Simulation summary

PBEsol run on Si: the Si(001) surface with 1 Cl, 3 Ge and 2 Si added, structure b0c25b finished: energy change from the start = -1.05 eV